Simulation summary

At the r2SCAN+rVV10 on rescaled rev-vdW-DF2 geometries level, one H_Ti substitutional defect at 2.2 Å depth under the TiN(100) surface (H sits at the side of the vacancy, whose formation is included) (remark: the same calculation in rev-vdW-DF2 missed its lab check on pure metals) shows an E_f(H_Ti) with μ_H = ½ E(H2, g) and μ_Ti from bulk Ti of 3.22 eV.
According to rev-vdW-DF2, substitutional Mg at the Co site 3.8 Å below the Co/Si-terminated CoSi2(110) surface (remark: this method missed its lab check on pure metals) has an E_f(Mg_Co) vs. solid Mg and FM bulk Co of 3.18 eV.